Calculated properties

compound; space group; theory; result; experimental value
B2 Cu2 O6 Sr1; I-42m; r²SCAN; "stiffness coefficient c11 242 GPa; stiffness coefficient c12 83.1 GPa; stiffness coefficient c13 38.0 GPa; stiffness coefficient c33 66.0 GPa; stiffness coefficient c44 7.4 GPa; stiffness coefficient c66 94.5 GPa"; C11 258 GPa (tetragonal, low temperature)
Rh5 Ru3; Pmm2; r²SCAN; "G 133 GPa; Young's modulus 348 GPa; Poisson's ratio ν 0.31; crystallographic density D_x 12.4 g/cm3; hydrostatic bulk modulus 301 GPa; universal anisotropy 0.34"; -
Ag1 I4 In1; I-4; r2SCAN+rVV10; "average Bader volume per Ag atom 25.3 Å3; average Bader volume per In atom 21.8 Å3; average Bader volume per I atom 48.2 Å3"; -
LiCl5; Cm; r2SCAN+rVV10 shifted to the HSE06 gap; "theoretical absorption edge offset above E_g 0.47 eV; E_onset (direct absorption, α = 10/μm) 3.94 eV; α at 589 nm (direct transitions only) 0.00 per μm; η_max of an ideal 0.5 μm thick solar cell (direct transitions only) 0.5 %"; -